Simulation summary

Calculations on AlIn₆Sb₇ in R3 (-2.4% biaxial strain in the (0001) plane) with PET-OMat-S (machine-learned potential) yield an energy relative to the unstrained structure of 10.92 meV/atom and an average of the two in-plane principal stresses (tension taken as positive) of -2.128 GPa. With MACE-MPA-0 (machine-learned potential), we obtain for a 2D sheet of GeCrTe₃ (+2.4% biaxial strain in its plane) an energy relative to the unstrained structure of 9.471 meV/atom and an average in-plane stress (tensile positive) of 1.435 N/m. With PET-OMAD-S (machine-learned potential), we obtain for wolframite-type NbScO₄ (+2% biaxial strain in the (001) plane, other dimensions held) an energy relative to the unstrained structure of 10.81 meV/atom and an average of the two in-plane principal stresses (tension taken as positive) of 7.177 GPa. Calculations on Al₃Ga₃As₅Sb in P3m1 (+2% biaxial strain in the (0001) plane, other dimensions held) with r²SCAN yield an energy relative to the unstrained structure of 9.996 meV/atom and an average of the two in-plane principal stresses (tension taken as positive) of 3.214 GPa. With GGA-PBEsol, we obtain for zinc-blende SiGe (-2.25% biaxial strain in the (001) plane) (remark: doubtful) an energy relative to the unstrained structure of 10.74 meV/atom. With GGA-PBE, we obtain for Hg₃Mg₃Se₅S in Cm (+1% biaxial strain in the (001) plane) an energy relative to the unstrained structure of 1.410 meV/atom and an average of the two in-plane principal stresses (tension taken as positive) of 0.817 GPa. With PBE+D3(BJ), we obtain for MoWS₃Se in P3m1 (+3% biaxial strain in the (0001) plane) an energy relative to the unstrained structure of 25.65 meV/atom and an average of the two in-plane principal stresses (tension taken as positive) of 7.426 GPa. With GGA-PBEsol, we obtain for GaInScN₃ in Imm2 (-2.4% biaxial strain in the (001) plane) an energy relative to the unstrained structure of 8.597 meV/atom and an average of the two in-plane principal stresses (tension taken as positive) of -4.308 GPa. Calculations on PbBaO₃ in Imma (-0.5% uniaxial strain along [100]) with PET-OMAD-S (machine-learned potential) yield an energy relative to the unstrained structure of 0.177 meV/atom and an axial stress under uniaxial loading (tensile positive) of -0.710 GPa. With PET-OMAD-S (machine-learned potential), we obtain for Cr₆YGe₆ in P6/mmm (+1% uniaxial strain along [0001], other dimensions held) an energy relative to the unstrained structure of 1.496 meV/atom and an axial stress under uniaxial loading (tensile positive) of 3.443 GPa. With revPBE, we obtain for AlSb in Cmcm (+3% uniaxial strain along [010], other dimensions held) (remark: doubtful) an energy relative to the unstrained structure of 1.404 meV/atom. With SCC-DFTB (tight binding), we obtain for Ag in Fm3̄m (+1.2% uniaxial strain along [110]) an energy relative to the unstrained structure of 0.395 meV/atom and an axial stress under uniaxial loading (tensile positive) of 0.567 GPa. With PET-OMAD-S (machine-learned potential), we obtain for CuAgAs₂S₂ in Pmn2₁ (-1.5% uniaxial strain along [100]) an energy relative to the unstrained structure of 0.744 meV/atom and an axial stress under uniaxial loading (tensile positive) of -0.762 GPa. With MACE-MPA-0 (machine-learned potential), we obtain for ilmenite-type TiZnO₃ (+2.4% biaxial strain in the (11-20) plane) an energy relative to the unstrained structure of 9.327 meV/atom and an average of the two in-plane principal stresses (tension taken as positive) of 5.157 GPa. With CHGNet 0.3.0 (machine-learned potential), we obtain for ZrHfO₄ in Pc (-1.6% biaxial strain in the (001) plane) an energy relative to the unstrained structure of 6.419 meV/atom and an average of the two in-plane principal stresses (tension taken as positive) of -5.656 GPa. Calculations on m-ZrO₂ (+2% uniaxial strain along [001]) with MACE-MPA-0 (machine-learned potential) yield an energy relative to the unstrained structure of 3.354 meV/atom and an axial stress under uniaxial loading (tensile positive) of 4.451 GPa. With SevenNet-0 (machine-learned potential), we obtain for Zn₂Mg₂TeSe₃ in Fmm2 (+0.75% biaxial strain in the (001) plane) an energy relative to the unstrained structure of 0.464 meV/atom and an average of the two in-plane principal stresses (tension taken as positive) of 0.369 GPa. With GFN1-xTB (tight binding), we obtain for β-Si₃N₄ (+3.6% uniaxial strain along [11-20], other dimensions held) an energy relative to the unstrained structure of 14.31 meV/atom and an axial stress under uniaxial loading (tensile positive) of 11.07 GPa. Calculations on TiZrSr₂O₆ in Fm3̄m (+3% uniaxial strain along [111]) with rigid-ion Morse (force field) yield an energy relative to the unstrained structure of 8.528 meV/atom and an axial stress under uniaxial loading (tensile positive) of 6.925 GPa. With SevenNet-l3i5 (machine-learned potential), we obtain for Hf3Mo3Sn2 in R32 (-2.4% biaxial strain in the (11-20) plane) an energy relative to the unstrained structure of 14.28 meV/atom and an average of the two in-plane principal stresses (tension taken as positive) of -5.256 GPa. Calculations on Si₃C in P3m1 (+2.4% biaxial strain in the (0001) plane, other dimensions held) with r²SCAN (remark: doubtful) yield an energy relative to the unstrained structure of 13.64 meV/atom. Calculations on Al₈Co₃Ir₅ in Amm2 (+2% biaxial strain in the (100) plane, other dimensions held) with SevenNet-0 (machine-learned potential) yield an energy relative to the unstrained structure of 12.13 meV/atom and an average of the two in-plane principal stresses (tension taken as positive) of 7.120 GPa. Calculations on Ga₃InTeSe₃ in P3m1 (+1.5% biaxial strain in the (0001) plane) with r²SCAN+rVV10 yield an energy relative to the unstrained structure of 3.839 meV/atom and an average of the two in-plane principal stresses (tension taken as positive) of 1.470 GPa. Calculations on TaBiPb₂O₆ in Amm2 (+1.6% biaxial strain in the (001) plane) with SevenNet-0 (machine-learned potential) yield an energy relative to the unstrained structure of 2.989 meV/atom and an average of the two in-plane principal stresses (tension taken as positive) of 1.688 GPa.